(0001)-oriented wurtzite AlN between short-circuited oxygen-terminated RuO$_2$(101) electrodes, 8 cation planes thick, rutile RuO2 strained to fit the film, single domain, polarized from bottom to top, with one N moved from the film's outermost layer into the electrode at the top interface, one per 50 Å², neutral cell, planes counted from the interface that the polarization points away from by r²SCAN+rVV10 (remark: not checked against measurements; an electrode reconstructed) => energy shift of the bands in cation layer 7 upon defect formation (E$_F$ set to zero) -0.37 eV, energy shift of the bands in cation layer 8 upon defect formation (E$_F$ set to zero) -0.44 eV